Calculated properties

When the (331) face of vacancy-ordered double perovskite Rb2PdBr6 (outermost layer 2 Br (out of RbBr3), subsurface RbBr (out of RbBr3) and Pd, from the bulk band edges) is calculated with HSE, the VBM depth below vacuum is 7.18 eV. When a Se self-interstitial in monoclinic CdZnSe2 in Cm (in the growth limit that most favours this defect) is calculated with r2SCAN+rVV10 with HSE06 band edges, the ΔE_f(q = +2) with the Fermi energy at the VBM is 1.56 eV, the ΔE_f(q = +1) with the Fermi energy at the VBM is 1.52 eV, the ΔE_f(q = 0) with the Fermi energy at the VBM is 1.83 eV, the ΔE_f(q = -1) with the Fermi energy at the VBM is 4.36 eV and the ΔE_f(q = -2) with the Fermi energy at the VBM is 6.46 eV. When the (110) surface of Bi12TiO20 in I23 (ending in half a plane of Bi over 3 O, from the bulk band edges) is calculated with HSE, the VBM depth below vacuum is 6.11 eV. When a random alloy of Mo0.5W0.5O3 in P21/c is calculated with r²SCAN, the cell volume per atom is 13.4 Å^3/atom. When the (10-1) face of monoclinic Bi2Se3 in P21/m (outermost layer Se, subsurface Se and Bi, from the bulk band edges) is calculated with HSE, the electron affinity χ is 4.34 eV. We ran r²SCAN on the (100) face of tetragonal Nb2FeB2 in P4/mbm (outermost layer a half layer of Fe, subsurface B) and found that its specific surface energy is 3.32 J m⁻². We ran r2SCAN+rVV10 on the (001) surface of CH5B9Br5Cs in P4/nmm (ending in half a plane of Cs over Br) and found that its specific surface energy is 0.24 J m⁻². We ran r2SCAN+rVV10 with HSE06 band edges on a S vacancy in tetragonal K5AgO2S in P4/mmm (remark: further charges may be stable) and found that its (2+/+) level relative to the valence band maximum is 1.22 eV, its (2+/+) level's depth below the conduction band minimum is 1.72 eV, its (+/0) level relative to the valence band maximum is 2.12 eV and its (+/0) level's depth below the conduction band minimum is 0.81 eV. When the (210) face of cubic BaZrO3 in Pm-3m (outermost layer ZrO2, subsurface BaO, from the bulk band edges) is calculated with HSE, the electron affinity χ is 1.34 eV. When Al substituting for Zr neighboring Ga substituting for Hf in monoclinic HfZrO4 in Pc (ordered arrangement of the alloy atoms) is calculated with PBE0 (remark: the host may rearrange around Al_Zr–Ga_Hf(0)), the binding energy for (Al_Zr–Ga_Hf)× formed from Al_Zr× + Ga_Hf× (isolated defects minus complex) is 1.04 eV. When O vacancy in SrIn2O4 in Pnma (site 4c at 0.48 0.25 0.28) is calculated with r2SCAN with HSE06 band edges (remark: further charges may be stable), the zero-phonon energy for hole capture at a centre of charge +1 is 2.54 eV, the lattice reorganization energy λ (h⁺ capture, initial q = +1) is 0.82 eV, the average phonon energy for hole capture in charge state +1 is 42 meV, the Huang–Rhys factor (lower bound) for hole capture in the +1 charge state is 19.7, the crossing-point barrier for nonradiative multiphonon hole capture by the center in charge state +1 is 0.89 eV and the E_em (radiative h⁺ capture, initial charge +1) is 1.71 eV. We ran r2SCAN with HSE06 band edges on C substituting for O in monoclinic P2Te2O9 in Cc (Wyckoff site 4a, (x, y, z) = (0.07, 0.09, 0.17), atomic chemical potentials minimizing the defect formation energy) (remark: further charges may be stable) and found that its defect formation energy E^f for a mid-gap Fermi level is 5.75 eV. We ran r²SCAN on the (0001) face of hexagonal ScS in P63/mmc (outermost layer a half layer of S, subsurface Sc) and found that its isotropic surface stress f (tensile positive) is 0.9 N/m. We ran HSE on Ni substituting for As in trigonal SrAs2O6 in P-31m and found that its (0/−) level relative to the valence band maximum is 1.20 eV, its (0/−) level's depth below the conduction band minimum is 4.39 eV, its (−/2−) level relative to the valence band maximum is 3.86 eV, its (−/2−) level's depth below the conduction band minimum is 1.73 eV, its (2−/3−) level relative to the valence band maximum is 4.70 eV and its (2−/3−) level's depth below the conduction band minimum is 0.89 eV. When Cd vacancy in Mg6CdZnO8 in P4/mmm (in the growth that favours it most) is calculated with r2SCAN with HSE06 band edges (remark: further charges may be stable), the ΔE_f(q = -1) with the Fermi energy at the VBM is 1.86 eV and the ΔE_f(q = -2) with the Fermi energy at the VBM is 2.22 eV. When an O vacancy in X1-Y2SiO5 (on the 4e position, fractional coordinates 0.29, 0.07, 0.34) is calculated with r2SCAN with HSE06 band edges, the unpaired-electron count n_unp at a net charge of +2 is 0.00, the unpaired-electron count n_unp at a net charge of 0 is 0.00, the unpaired-electron count n_unp at a net charge of -1 is 1 and the unpaired-electron count n_unp at a net charge of -2 is 0.00. We ran HSE on the (011) face of monoclinic BaIn2O4 in P21/c (outermost layer O (out of BaIn2O2), subsurface BaIn2O (out of BaIn2O2) and 2 O, from the bulk band edges) and found that its VBM depth below vacuum is 5.96 eV. We ran r²SCAN on the (011) face of orthorhombic BiCu3S3 in P212121 (outermost layer S, subsurface Cu and S) and found that its specific surface energy is 0.36 J m⁻². When O substituting for N in rhombohedral CdCN2 in R-3m is calculated with r2SCAN with HSE06 band edges, the unpaired-electron count n_unp at a net charge of +1 is 0.00, the unpaired-electron count n_unp at a net charge of 0 is 1 and the unpaired-electron count n_unp at a net charge of -1 is 0.00. We ran r²SCAN on the (10-10) surface of Sr3Ga3TaSi2O14 in P321 (ending in O over Sr) and found that its Δz of surface O (positive away from the slab center) is -0.14 Å. We ran r²SCAN on the (10-10) surface of ScAuGe in P63mc (ending in AuGe over 2 Sc) and found that its Δz of surface Au (positive away from the slab center) is -0.14 Å and its Δz of surface Ge (positive away from the slab center) is 0.04 Å. When Al on Hf's site next to N on O's site in monoclinic HfO2 in P21/c is calculated with HSE (remark: Al_Hf–N_O(+4) has rearranged away from the named sites), the binding energy for (Al_Hf–N_O)•••• formed from Al_Hf× + N_O•••• (isolated defects minus complex) is 3.24 eV. When the (01-12) face of rhombohedral NiRuF6 in R-3 (outermost layer a half layer of F, subsurface 2 F, NiRu, 2 F, 2 F and 2 F, from the bulk band edges) is calculated with HSE, the VBM depth below vacuum is 8.86 eV. We ran r²SCAN on a self-localized electron in monoclinic SrLaMgTaO6 in Pc and found that its self-trapping energy E_ST is 0.68 eV, its level position below the CBM is 1.79 eV, its energy cost of the lattice distortion is 1.11 eV and its barrier height for site-to-site hopping is 0.30 eV. When the (001) face of monoclinic LaMoO4F in C2/m (outermost layer O, subsurface Mo, from the bulk band edges) is calculated with HSE, the VBM depth below vacuum is 9.74 eV. When the (111) face of L12 MnPt3 (outermost layer MnPt3, subsurface MnPt3) is calculated with r²SCAN, the Δz of surface Mn (positive away from the slab center) is 0.04 Å and the Δz of surface Pt (positive away from the slab center) is -0.02 Å. When the (100) surface of SrTiO3 in P4mm (ending in half a plane of TiO2 over SrO, from the bulk band edges) is calculated with HSE, the electron affinity χ is 3.07 eV. Measurements on SrTiO3 (Pm-3m) find an electron affinity of 3.9 eV. When an O vacancy in hexagonal BaGeSi3O9 in P-6c2 (on the crystallographic 6k site with (x, y, z) = (0.41, 0.26, 0.25)) is calculated with r2SCAN with HSE06 band edges (remark: further charges may be stable), the E_ZPL (electron capture, initial charge +1) is 3.45 eV, the Franck–Condon shift for electron capture at charge +1 is 2.65 eV, the ⟨ħω⟩ (e⁻ capture, initial q = +1) is 42 meV, the lower-bound Huang-Rhys factor for capture of an electron by the defect with charge +1 is 62.7 and the classical barrier height E_b for radiationless electron capture at defect charge +1 is 0.06 eV. When N vacancy in C11H16Cl3N5Pd in P-1 (site 2i at 0.1 0.8 0.45, in equilibrium with the phases into which the crystal would decompose) is calculated with r2SCAN+rVV10 with HSE06 band edges, the ΔE_f(q = +1) with the Fermi energy at the VBM is 0.83 eV, the ΔE_f(q = 0) with the Fermi energy at the VBM is 1.73 eV and the ΔE_f(q = -1) with the Fermi energy at the VBM is 4.97 eV. We ran r2SCAN+U on a neutral O vacancy in spinel ZnFe2O4 (O-rich limit) and found that its total magnetic moment change ΔM is 2 μ_B. When the (100) surface of YB2C in Pbam (ending in C over B) is calculated with r²SCAN, the electron work function is 4.50 eV. When a self-trapped hole in Ba2CaTeO6 in Fm-3m is calculated with r²SCAN, the self-trapping energy E_ST is 0.47 eV, the trap level above the valence band edge is 1.78 eV and the energy cost of the lattice distortion is 1.31 eV.